DFT results

Compound & Symmetry & Case & Theory & Remark & Result & observed \\
\hline
Ni1 Sr1 & #194 & - & PBEsol+SOC & - & calculated bandgap 0.00 eV & - \\
Cs1 Na2 O6 Rb1 Ti2 & #38 & - & HSE06 & - & mean nearest-neighbour (NN) distance of rubidium for a coordination number of 22 3.412 Å & - \\
ScInAl2N4 & R3m & +1.5% biaxial strain in the (0001) plane & HSE06 & - & calculated bandgap 2.77 eV & - \\
Cu1 V1 Zr1 & #74 & same cell size and shape as ZrVIr & optB88-vdW & - & calculated bandgap 0.00 eV & - \\
TaAg2 & Cmcm & - & PET-OMat-S (machine-learned potential) & - & lowest optical phonon frequency at Γ (imaginary shown as negative) 58.62 cm^-1 & - \\
CdZn2Se3 & P31m & - & OFR2 & doubtful: it includes the strain energy of another functional's geometry & E_form -0.71 eV atom⁻¹ & - \\
Na2ZnSnCl6 & R3 & - & r2SCAN+SOC & - & E_form -1.54 eV atom⁻¹ & - \\
aluminum phosphate & #13 & - & r²SCAN & - & E_form -2.56 eV atom⁻¹ & AlPO4 (hexagonal, P3121): formation enthalpy = -1734 kJ/mol (298.15 K) \\
O4 Pd3 & #65 & - & RPA@r2SCAN & - & E_form -0.21 eV atom⁻¹ & - \\
Ca2AuZn6 & P-3m1 & - & PBEsol & - & E_form -0.31 eV atom⁻¹ & - \\
YMoO3 & Pnma & -1.2% uniaxial strain along [001] & HSE06 & not the ground state & largest atomic spin magnetic moment 1.919 μ_B; total energy per atom referenced to zero strain 0.870 meV per atom; uniaxial stress (tension positive) -1.941 GPa & - \\
L12 VRh₃ & - & uniaxial ε_[001] = +2.4%, ε_⊥ = 0 & PET-MAD-S 1.6 (machine-learned potential) & without LO-TO splitting & highest phonon wavenumber at q = 0 (without LO–TO splitting) 226 cm^-1 & - \\